Simulation summary

r2SCAN meta-GGA run on Ca₂Ir₃O₈ (#166), (0001)-oriented surface finished: workfunction = 2.66 eV
r2SCAN meta-GGA run on Pr2CuSi2 (C2/m), (20-1) surface finished: workfunction = 2.84 eV
r2SCAN meta-GGA run on TbMn6Sn4Ge2 (P6/mmm), (0001) surface finished: workfunction = 4.63 eV
r2SCAN meta-GGA run on KAu₃Cd₂ (#63), (011)-oriented surface finished: workfunction = 3.81 eV
r2SCAN meta-GGA run on Mn3Co4Al (I4/mmm), (314) surface finished: workfunction = 4.26 eV
r2SCAN meta-GGA run on LaHg₂ (#191), (10-11)-oriented surface finished: workfunction = 3.34 eV
r2SCAN meta-GGA run on Hf₂S (dihafnium sulfide) (#194), (0001)-oriented surface finished: workfunction = 4.93 eV
r²SCAN+rVV10 run on In₂Ga (#140), (332)-oriented surface finished: workfunction = 4.07 eV